r2SCAN predicts that the (001) facet of FeGaAl (space group Pmmm, No. 47) (terminated by FeGa over Al) has a workfunction of 4.78 eV.

r2SCAN gives the (10-11) facet of hexagonal Laves phase MgCo2 (terminated by half a layer of Co over MgCo) a workfunction of 3.68 eV.